DFT results

- tetragonal BaPbSn<sub>2</sub>O<sub>6</sub> (barium lead tin oxide) (P4/mmm, tetragonal), -1.6% axial strain in the [110] direction: vdW-DF-cx calculated band gap 1.18 eV
- ScCuS2 (P3m1): GGA-PBE lattice constant a 3.755 Å, lattice constant c 6.025 Å, density 3.896 g/cm³, mean distance to the nearest neighbour 2.360 Å, shortest distance from Cu to its first shell of neighbours 2.280 Å, longest distance from Cu to its first shell of neighbours 2.326 Å [experimental value: a = 3.733, c = 6.098 Å (trigonal, single crystal)]
- Hg2SSe (Amm2): r²SCAN density of states within about 0.2 eV of the Fermi level 0.318 states/eV per atom, mean Fermi velocity 6.244 10⁵ m/s
- ordered In0.25Ga0.25Al0.5N (Cm), +0.8% biaxial strain in the (001) plane: GGA-PBE energy relative to the unstrained cell 1.282 meV/atom, mean in-plane stress, positive in tension 2.391 GPa